According to LAK + Boltzmann transport with a constant mean free path, Al12W (Im-3) (cell and coordinates from the r²SCAN meta-GGA) (remark: the same calculation in r2SCAN missed its lab check) has a single-band carrier concentration at 295 K from the absolute value of the mean RH of 1.10 ×10²² cm⁻³ and a Hall mobility per nm of mean free path at 295 K of 2.48 cm²/Vs.

According to DFT-r2SCAN, a Ga atom (neighbours O at 1.89, 1.90 and 1.99 Å; nearest metal Ga at 2.97 Å; 1.96 Å from the defect) with the most spin in its sphere at an O vacancy holding one H (charge 0; as H on metal; the missing O was bonded to 2 Ga and 1 Zn; nearest metals Ga at 1.9 Å, Ga at 2.0 Å, Zn at 2.3 Å, Ga at 3.2 Å and Ga at 3.3 Å) in amorphous Ga-Zn oxide (Ga:Zn = 5:1) (remark: not checked against measurements; a learned potential made the glass; it may ionize in a larger cell; this method's Ga and In couplings were 30 to 70% too small in two measured radicals; the isotropic part lacks core polarization; this form is never the stable one in HSE06) has a Fermi contact term of the ⁶⁹Ga nucleus of 4788 MHz, a principal value of A(⁶⁹Ga) with the smallest magnitude of 4706 MHz, a ⁶⁹Ga hyperfine coupling Ayy (intermediate-magnitude principal value) of 4707 MHz and a ⁶⁹Ga hyperfine principal value (largest in magnitude) of 4951 MHz.

According to ωB97M-V//ωB97X-D3(BJ), e + HfHCl3 → H + HfCl3+ + 2e (dissociative ionization, gas phase) (remark: not checked against measurements) has a thermochemical threshold at 0 K of 11.06 eV.

At the PBE0-D3(BJ)//ωB97X-D3(BJ) level, the homogeneous gas reaction in which HfCl4 and AlI3 swap ligands to yield HfCl3I and AlClI2 (remark: not checked against measurements) shows a H(products) − H(reactants) at 298 K of 7.5 kJ/mol.

According to r²SCAN+rVV10, SiCl4 adsorbed on bare Si(100), with buckled dimers (p(2×2)) (coverage 0.85 per nm², intact) (remark: at best metastable, as a reacted form is lower in r2SCAN+rVV10) has a closest nonbonded contact between adsorbate Cl and surface Si of 3.23 Å and a largest change in Si-Cl bond length on adsorption of 0.016 Å.

At the DFT-r2SCAN level, IrTiGe (Pnma) (relaxed using the r2SCAN functional, b the shortest axis and c the longest) shows a ρ₀λ product along a (constant mean free path approximation) of 22.6 ×10⁻¹⁶ Ω m², a ρ₀λ product along b (constant mean free path approximation) of 18.8 ×10⁻¹⁶ Ω m², a product of bulk resistivity and electron mean free path for current along c, with constant mean free path of 12.6 ×10⁻¹⁶ Ω m² and a ratio λ/⟨σ⟩ of mean free path to direction-averaged conductivity (constant λ) of 17.0 ×10⁻¹⁶ Ω m².

According to DFT-PBEsol, Au (Fm-3m) ((001)[100] shear loading, all other σij = 0) (remark: so low a stress is rough, and there may be a later peak) has a shear stress based on instantaneous area at a shear strain γ of 8.8% of 1.25 GPa and a shear stress based on instantaneous area at a shear strain γ of 10.5% of 1.08 GPa.

According to r²SCAN ΔSCF on r²SCAN+rVV10 geometries, a C atom (in C6H12; bonded to 2 H and 2 C; one of 2 alike) of reacted 3-hexyne (turned into C6H11 (with H from the slab, on H and Ru)) on H_fcc/Ru(0001) at θ_H = 1 (adsorbate coverage of 0.99 per nm²) (remark: not checked against measurements; other products may be lower) has a core-level C 1s binding-energy shift (relative to C bonded to 2 H and 2 C in gaseous hexyne, after adding the adsorbate-free surface's work function) of -2.11 eV, an initial-state part of the C 1s shift (relative to C bonded to 2 H and 2 C in gaseous hexyne, after adding the adsorbate-free surface's work function) of 0.17 eV and a final-state (screening) part of the C 1s shift (relative to C bonded to 2 H and 2 C in gaseous hexyne, after adding the adsorbate-free surface's work function) of -2.28 eV.

At the r²SCAN + Boltzmann transport level, Rh-terminated Pnma Rh2Si(001) with a flat, clean surface (surface termination: first layer 0.66 Å above second layer ((Si)), primitive in-plane cell) (remark: this method missed its lab check on pure metals) shows a complement of the specularity parameter, 1 - p (0 for specular scattering) of 0.279, a ⟨Δρ·d⟩ per surface, average over current directions, thick film of 8.06 μΩ cm nm, a resistivity size-effect coefficient per surface, Δρ × t, thick-film limit, transport along [010] of 8.14 μΩ cm nm, a resistivity size-effect coefficient per surface, Δρ × t, thick-film limit, transport along [100] of 7.98 μΩ cm nm, a diffuse fraction (1 − p) for the unrelaxed atomic positions, 0 for mirror-like reflection of 0.280 and a surface-scattering contribution to the resistivity–thickness product per surface, thick-film limit, for fully diffuse scattering (p = 0) of 28.91 μΩ cm nm.

According to rev-vdW-DF2//r²SCAN+rVV10, MeCHO adsorbed on amorphous Al2O3 with 7.2 OH per nm² (molecular adsorption, coverage 0.90 nm⁻²) (remark: not checked against measurements; one small patch, and a learned potential made the glass; the surface is metastable, as it has a lower form; at best metastable, as a reacted form is lower in r2SCAN+rVV10) has an adsorption energy (negative if bound) of -0.95 eV.

At the r²SCAN+rVV10 level, the reaction BH3(g) → BH2* + H* (dissociative adsorption; BH2 goes to the Ge atom and H to the Sn atom) at neighbouring atoms of two dimers in one row (bare Ge and bare Sn) on clean Ge(001)-2×1 (2.56 nm² cell) shows a ZPE contribution to the surface reaction barrier Ea, referenced to the adsorbed reactant of -0.09 eV, a ZPE correction to the apparent activation barrier, measured from the separated reactants of -0.01 eV, a ZPE contribution to the adsorption energy of the precursor state before reaction of 0.08 eV and a zero-point vibrational energy (ZPVE) correction to the reaction energy of the product relative to the separated reactants of 0.04 eV.

According to HSE06 on r²SCAN geometries, interstitially incorporated Cu in H-containing amorphous SiBCN (8% H) (most stable site in each amorphous cell, cell-averaged) (remark: not checked against measurements; the glass is a bond-switching model; the guest binds to a flaw of the glass in some cells; an electronic state is unsure) has a transition level ε(2+/+) measured from the VBM of 0.76 eV.

According to DFT-HSE06, Va_C-O_C in 4H-SiC (most stable geometry for each charge state) (remark: not checked against measurements) has a change in charged-state formation energy at EF = VBM, q = +1, hydrostatic ΔV/V = -1.5% of -58 meV, a change in charged-state formation energy at EF = VBM, q = +1, hydrostatic ΔV/V = +1.5% of 47 meV, a ΔE_form (-2% biaxial strain, (001) plane, q = +1, EF at VBM) of -608 meV, a ΔE_form (+2% biaxial strain, (001) plane, q = +1, EF at VBM) of 616 meV, a change in defect formation energy at -1% strain under uniaxial stress along [100] for charge state +1, most favorable orientation, Fermi level at the VBM of -130 meV and a change in defect formation energy at +1% strain under uniaxial stress along [100] for charge state +1, most favorable orientation, Fermi level at the VBM of 26 meV.

According to r²SCAN + harmonic transition-state theory, diffusion of interstitial Cl in AlRu (Pm-3m) (at 1 bar Cl2, assuming a dilute solution and no compound formation) (remark: not checked against measurements; the small cell strains the saddle, raising its energy) has a log10 permeability in atoms/(m·s) at 100 °C of -64.6, a log10 permeability in atoms/(m·s) at 400 °C of -27.9 and a log10 permeability in atoms/(m·s) at 800 °C of -10.8.

According to r²SCAN+rVV10 on rescaled r²SCAN geometries, H trapped at a vacancy of Ni in Ni3Al (Pm-3m) (H next to 5 Ni) (remark: not checked against measurements; run without spin, though r2SCAN would give the crystal moments) has a ZPE-uncorrected E_bind(H_i–vacancy) with attraction taken as positive of 0.29 eV and a zero-point-corrected vacancy binding energy E_bind of interstitial H (ZPE from r2SCAN, positive when binding is favorable) of 0.29 eV.

According to r²SCAN+rVV10, the reaction AsH3(g) → AsH2* + H* (dissociative adsorption) at the two atoms of one dimer (bare Si and bare Si) on clean Si0.75Ge0.25(001)-2×1, strained to the lattice of Si (−1.0%) (2.36 nm² cell) (remark: this method missed its lab check on barriers; one random arrangement of the alloy) has an activation barrier relative to the adsorbed state of 0.63 eV, an ETS relative to separated reactants of -0.37 eV and a reverse barrier of 2.08 eV.